- Ru adatom on the (0001) surface of hcp Ru, in a larger cell of 150 sites, ideal cut: RPBE (remark: not checked against measurements) formation energy (against the bulk) 1.24 eV
- gas-phase oxygen transfer Ir(C2H4)Cp + N2O → IrO(C2H4)Cp + N2: ωB97M-V//ωB97X-D3(BJ) (remark: this method missed its lab check on activation energies; spin-contaminated) activation enthalpy at 298 K (from separated reactants, singlet path) 39.7 kJ/mol
- Si–N bond cleavage by F⁻ in the silicon nitride cluster model Si(NH2)F2-NH2 in aqueous solution, 3 further explicit waters, etchant at 1 mol/L, associative path: ωB97M-V/SMD//B3LYP-D4 (remark: this method missed its lab check; the change with temperature is unreliable; ωB97M-V's Si-N barriers are far below those from measured etch rates) Gibbs energy barrier at 80 °C (largest rise from the reactants or any minimum reached first) 65.7 kJ/mol, log10 of the Eyring rate per bond in s⁻¹ (80 °C, 1 mol/L of etchant) 3.1
- amorphous multicomponent oxide with In, Ga and Zn cations in a mole ratio of 10:1:1, In atom (bonded to 5 O at 2.07 to 2.17 Å) (the higher in coupling of 2 such), defect-free, quenched sample 2: r²SCAN with semicore states (remark: such values missed their lab check, which had only other elements; a learned potential made the glass) quadrupole coupling C_Q of ¹¹⁵In 270 MHz
- SiO2(101) (α-cristobalite, single SiOH: 4.9 nm⁻²), C atom (in C7H12HfNS; bonded to 3 H and N; one of 2 alike) of the adsorbed product of the step O-Hf(C5H5)(NMe2)2* + H2S → O-Hf(C5H5)(NMe2)(SH)* + HNMe2 (earlier: HfCp(NMe2)3 binds at O-H and loses NMe2 as HNMe2), coverage 0.61 per nm²: PBEsol ΔSCF on r²SCAN+rVV10 geometries (remark: not checked against measurements; the product may have lower forms) core-level C 1s binding-energy shift (relative to C bonded to 3 H and N in gaseous HfCp(NMe2)3) 0.26 eV
- transition state for gas-phase oxidative addition of H2O to Co(CO)3 to give CoH(OH)(CO)3, doublet path: ωB97X-D3(BJ) magnitude of the imaginary frequency 1049 cm-1, total Hirshfeld charge on the first reactant's atoms 0.14 e, net spin population on the first reactant's atoms 1.07
- F/bcc-W(110) (7.9 atoms nm⁻², randomly deposited, then annealed), mean of 2 samples, 114 Å² surface cell: r²SCAN + Boltzmann transport (remark: this method missed its lab check) diffuseness 1 - p of electron scattering (share of drift momentum lost, 0 if specular) 0.496, added resistivity times thickness per surface of a thick film (averaged over current directions) 7.22 μΩ cm nm, added resistivity times thickness per surface of a thick film (current along [001]) 8.26 μΩ cm nm, added resistivity times thickness per surface of a thick film (current along [1-10]) 6.18 μΩ cm nm
- gaseous Mo(iPrCp)H, name: hydrido(isopropylcyclopentadienyl)molybdenum: ωB97M-V//ωB97X-D3(BJ) (remark: a ground state's spin is unsure) Mo 4d share of the extra electron's orbital in the relaxed anion 41 %, Mo 5s share of the extra electron's orbital in the relaxed anion 39 %, C 2p share of the extra electron's orbital in the relaxed anion 12 %, share of the extra electron's orbital in the relaxed anion that lies outside the free atoms' occupied shells 6 %, root-mean-square radius of the extra electron's orbital in the relaxed anion 2.1 Å
- transition state of the gas-phase oxidative addition WCp2 + CH3OH → WH(CH3O)Cp2, triplet path: ωB97X-D3(BJ) magnitude of the imaginary frequency 910 cm-1, total Hirshfeld charge on the first reactant's atoms 0.33 e, net spin population on the first reactant's atoms 1.59
- stepped Mo(321) with one Mo atom at a depth of 4.0 Å replaced by F, F relaxes off the site: rev-vdW-DF2 (remark: this method missed its lab check on pure metals) substitution energy (F taken from gaseous HF minus ½ H2, Mo returned to solid Mo) 3.66 eV
- zinc blende AlN co-doped with 16.7% Zn and 16.7% Ti on the cation sites, stress-free, one quasi-random Al32Zn8Ti8N48 cell: r²SCAN+rVV10 effective coordination number of Al 4.0, mean bond length of Al 1.891 Å, effective coordination number of Ti 4.0, mean bond length of Ti 1.919 Å, effective coordination number of Zn 3.9, mean bond length of Zn 2.023 Å
- amorphous Si3N4 with 4.3×10¹⁴ cm⁻² NH2 and 4.3×10¹⁴ cm⁻² NH, bis(acetylacetonato)dioxomolybdenum adsorbed on a full inhibitor layer of acetic acid (bound by AcOH + NH2* → C2H3O2* + NH3; 4.3 per nm²), less one molecule per cell,, 1.16 nm² cell: HSE06-D3(BJ)//r²SCAN+rVV10 (remark: not checked against measurements; crowded by its periodic images; one patch of a glass that a learned potential made; the slab has a lower form) molecular adsorption energy (negative if bound) -1.14 eV